DFT results

Co2VNbTi8 (I4/mmm), +3% biaxial strain in the (001) plane, other dimensions held
functional: HSEsol+SOC
calculated E_gap: 0.00 eV

In2Al2N2PAs (Pmm2)
functional: HISS
remark: without LO-TO splitting
highest Γ-point phonon frequency: 586 cm-1